gallium nitride (GaN), Cr-on-Ga substitution (Cr(Ga)), charge 0, spin 3/2, about C1 symmetry, nucleus: Ga with 4 N at 1.95 Å, 3.2 Å from the atom with the most spin; r2SCAN on HSE06 geometries; C_Q(⁶⁹Ga) -1.81 MHz; N↑ − N↓ in the atom's Voronoi cell 0.011 electrons